First-principles data

With r2SCAN meta-GGA, we obtain for S interstitial migration in zinc-blende aluminum arsenide (path: the lowest for long-range travel, charge 0) (remark: not checked against measurements) a migration energy ΔEm of 0.84 eV, a migration volume (positive if pressure raises the barrier) of 2.9 Å³, a strain derivative of the migration barrier for biaxial strain in the (001) plane (tensile positive), minimum over orientations of -41 meV/%, a strain derivative of the migration barrier for biaxial strain in the (001) plane (tensile positive), maximum over orientations of 38 meV/%, a smallest signed change in migration barrier per unit tensile strain over all orientations, uniaxial stress along [110] of -32 meV/% and a highest change in migration barrier per unit tensile strain over all orientations, uniaxial stress along [110] of 69 meV/%.
With HSE06-D3//r²SCAN+rVV10, we obtain for atomic N adsorbed on GaN(10-10), with one F on each top Ga and one H on each top N (coverage of 1.01 × 10¹⁴ cm⁻²) (remark: not checked against measurements; at best metastable, as a reacted form is lower in r2SCAN+rVV10; a bond of the surface opens) an adsorption energy (negative if bound) of -1.07 eV and an Ead referenced to 0.5 N₂ of 3.83 eV.
Calculations on the N(O) defect in C-type yttria (total magnetization (μB): 1 for q = +4, 2 for q = +3, metastable minimum for q = +3) with DD-r²SCAN (remark: it has rearranged away from the named sites; one charge is never the lowest (negative U); such values missed their lab check) yield a vertical optical emission energy, conduction band to defect, charge +4 before capture of 2.20 eV and an optical ionization energy (vertical) for electron detrapping from charge +3 of 4.42 eV.
Calculations on a Ga adatom on bare InP(110) with DFT (PBEsol) (remark: the same calculation in r2SCAN+rVV10 missed its lab check on barriers) yield a hopping diffusion barrier E_hop along the lowest-barrier direction of 0.332 eV and a ΔE_hop, second easiest direction of 0.564 eV.
With HSE06 hybrid DFT, we obtain for the (F(O) + V(O)) complex in tetragonal zirconium orthosilicate (ZrSiO₄) in I4₁/amd, tetragonal (ground-state structure at each charge state q) (remark: not checked against measurements) a relaxation volume for q = -1, EF at the VBM of 0.1 Å³, a trace of the relaxation volume tensor for q = -1, EF at the CBM of -4.3 Å³, a slope of defect formation energy vs. (001) biaxial tensile strain, charge state -1, Fermi level at VBM of -6 meV/%, a dE_f/dε for uniaxial stress ∥ [100] (ε > 0 in tension, q = -1, EF = E_VBM, min. over orientations) of -23 meV/% and a maximum strain derivative of the defect formation energy over orientations, uniaxial tension along [100], charge state -1, Fermi level at the VBM of 17 meV/%.
With r²SCAN+rVV10, we obtain for a single ruthenium adatom at the B-type step edge, with its triangular microfacet, on rhenium (0001) (remark: this method missed its lab check on metal adatoms) a ΔE_ads at the bottom of the step, from the free atom (negative for exothermic adsorption) of -6.378 eV.
Calculations on the Co(Sb) defect in stibnite antimony sulfide (Wyckoff 4c, CN = 5 (S), d_avg = 2.70 Å) with r²SCAN+rVV10 (remark: this charge state isn't settled) yield a closest cobalt–sulfur distance, charge state -4 of 2.37 angstrom and a Δr(Co) from the lattice site, q = -4 of 0.39 angstrom.
With r²SCAN+rVV10, we obtain for polar orthorhombic (Pca21) ZrO2 with Sn on 6.25% of the cation sites ((111) film at 0% biaxial strain, one quasi-random Zr30Sn2O64 cell, single domain, axis 1 the long one and 3 along the polarization as counted from fluorite) (remark: not checked against measurements) an elastic tensor component C11 of 334 GPa, an elastic tensor component C22 of 378 GPa, an elastic tensor component C33 of 365 GPa, an elastic tensor component C23 of 118 GPa, an elastic tensor component C13 of 88 GPa and an elastic tensor component C12 of 128 GPa.
With r²SCAN-D4//ωB97X-D3(BJ), we obtain for the gas-phase abstraction Rh(C2H4)2(acac) + O → Rh(CH3C(O)CHC(CH2)O)(C2H4)2 + OH (acac: acetylacetonate) (remark: the same calculation in ωB97M-V missed its lab check on transition metals' reaction enthalpies) a ΔH of reaction at 298 K of -63.4 kJ mol⁻¹.
Calculations on Mn diffusion by exchange with a vacancy in cubic purple gold (AuAl₂) in Fm-3m, cubic (substitutional on the Al site, paired with V_Al) with RPBE on r²SCAN geometries (remark: not checked against measurements; activation energies built on it missed their lab check) yield an activation energy for migration in three dimensions of 0.86 eV and an E_saddle,max (solute hops) − E_min (solute–vacancy pair) of 0.86 eV.
With r2SCAN meta-GGA, we obtain for F interstitial migration in tetragonal ruthenium(IV) oxide (RuO₂) in P4₂/mnm, tetragonal (at the highest-energy transition state for diffusion along [001], F coordinated by 2 Ru and 6 O) (remark: run without spin, though r2SCAN would give the crystal moments) a lower vibrational energy ħω of F perpendicular to the migration path (host atoms fixed) of 48 meV and an energy ħω of the higher of the two F modes transverse to the diffusion path (frozen lattice) of 73 meV.
Calculations on near-interfacial K_i defect in an a-SiO₂/a-InGaZnO₄ stack (2.0 Å into the amorphous SiO2 from interface 2, bonded to 6 O at charge +1) with r2SCAN meta-GGA (remark: one site in one model; shallow levels aren't counted) yield a stable defect charge from VBM to CBM of amorphous InGaZnO₄ of 1 e.